Simulation summary

gas-phase electron-impact dissociative ionization e + SbF$_2$Br → SbFBr⁺ + F + 2e; CCSD(T)//ωB97X-D3(BJ) (remark: not checked against measurements); thermochemical onset at 0 K 13.10 eV
gas-phase dissociative electron attachment e⁻ + MoCl(NCMe)2 → Mo(NCMe)2 + Cl⁻, NCMe: acetonitrile; PBE0-D3(BJ)//ωB97X-D3(BJ) (remark: not checked against measurements); thermochemical onset at 0 K 1.08 eV
gas-phase ion-pair formation e⁻ + Si(tBu)F2 → Si(tBu)F⁺ + F⁻ + e⁻; r²SCAN-D4//ωB97X-D3(BJ) (remark: not checked against measurements); thermochemical onset at 0 K 9.98 eV
gas-phase dissociative ionization e⁻ + Zn(OEt) → Zn⁺ + OEt + 2 e⁻; ωB97M-V//ωB97X-D3(BJ) (remark: not checked against measurements; a structure keeps a stray imaginary mode); thermochemical onset at 0 K 10.49 eV